DFT results

Q: What does HSE give for a P_{O} center (next to 6 La) in La3CdO4 in Pm-3m (12.5% P substitution)?
A: The density of states within about 0.4 eV of the Fermi level is 0.286 states/eV per atom.

Q: What does PBEsol+DMFT give for γ′-Ni3Al in Pm-3m?
A: The largest lasting moment of a d shell in the paramagnet is 0.157 μB and the largest instantaneous moment of a d shell is 0.999 μB.

Q: What does r²SCAN give for the (101) face of Ti4IrRh in P4/mmm (11.6 Å thick film)?
A: The surface energy is 2.52 J/m².

Q: What does optPBE-vdW give for a neutral N interstitial in Sc8SnSb5 in I-4 (28-atom cell, from the pure elements) (remark: doubtful: it includes the strain energy of another functional's geometry)?
A: The formation energy is -0.61 eV.

Task: estimate the GGA-PBEsol result for MgIn2Ru3Co6C3 in C2/m.
Answer: volume 11.6 Å³ per atom

Q: What does r²SCAN give for Pb substituting for Ti in ZrTiTa2N4 in Pmm2 (1 in 4)?
A: The density of states within about 0.4 eV of the Fermi level is 0.351 states/eV per atom.

Q: What does HSE give for the (001) face of CaPtSi in P2_13 (9.5 Å thick film)?
A: The density of states within about 0.2 eV of the Fermi level is 0.453 states/eV per atom.

Task: estimate the r²SCAN+rVV10 result for the (101) face of Hf4ZrCo5 in P4/mmm (9.2 Å thick film).
Answer: net magnetic moment 0.44 μB per atom

Task: estimate the HSE06+D3(BJ) result for ScOBr (scandium oxybromide) in Pmmn (remark: doubtful).
Answer: mean electron effective mass 1.54 electron masses

Q: What does r²SCAN+rVV10 give for MnRuIrGe in F-43m?
A: The volume is 13.5 Å³ per atom.

Task: estimate the HSE result for CoCu6 in R-3.
Answer: net magnetic moment 0.29 μB per atom

Q: What does r²SCAN give for a neutral V_{Ta} center in TaNb2Si2 in P4/mbm (30-site supercell)?
A: The mean outward shift of the defect site's first shell of neighbours is -0.101 Å and the largest shift of a host atom is 0.107 Å.

Task: estimate the HSE result for the (010) face of CsHgFCl2 in P2_1/m (9.0 Å thick film) (remark: doubtful: the cells may differ in a second way, such as a distortion that only some of them made, so their differences needn't come from the stated change).
Answer: computed smallest direct gap 4.149 eV

Task: estimate the GGA-PBEsol result for Hf4AuGeN2 in P-6m2.
Answer: density of states within about 0.4 eV of the Fermi level 0.398 states/eV per atom

Task: estimate the r²SCAN result for a neutral Mo_{W} center (site 1 of 3) in TaW3MoN5 in P3m1 (40-site supercell).
Answer: density of states within about 0.4 eV of the Fermi level 0.451 states/eV per atom

Q: What does N12 give for the (0001) face of SrCaSn6 in R-3m (10.9 Å thick film) (remark: doubtful: it includes the strain energy of another functional's geometry)?
A: The surface energy is 0.38 J/m².

Task: estimate the r²SCAN+SOC result for a S_{P} center (next to 1 Al and 3 Ga) in Ga7AlN6P2 in P3m1 (1 of 8 replaced) (remark: doubtful: it includes the strain energy of another functional's geometry).
Answer: substitution energy -0.44 eV

Q: What does GGA-PBEsol give for the (110) surface of MgAg2In in Fm-3m (4.7 Å film)?
A: The work function is 4.17 eV.

Q: What does LDA (VWN) give for Fe4CoAl2 in R-3m?
A: The density of states within about 0.2 eV of the Fermi level is 0.874 states/eV per atom, the spin polarisation near the Fermi level is 32.76 % and the largest spin moment on one atom is 2.026 μB.

Task: estimate the GGA-PBEsol result for Y2CoIr2Rh in C2/m.
Answer: longitudinal speed of sound in a polycrystal 4.937 km/s, transverse speed of sound in a polycrystal 2.544 km/s and elastic Debye temperature 332.3 K

Q: What does r²SCAN give for the (100) face of Y2GaSi2 in Immm (4.0 Å thick film)?
A: The density of states within about 0.2 eV of the Fermi level is 0.535 states/eV per atom.

Q: What does r²SCAN give for LaScAl2 in P4/mmm?
A: The volume is 23.3 Å³ per atom.

Q: What does PBEsol+D3(BJ) give for GaSb (gallium antimonide) in R-3m?
A: The density of states within about 0.2 eV of the Fermi level is 0.048 states/eV per atom.

Q: What does rev-vdW-DF2 give for the (001) surface of MgRh4Ge6 in I-42m (13.6 Å film)?
A: The density of states within about 0.2 eV of the Fermi level is 0.351 states/eV per atom.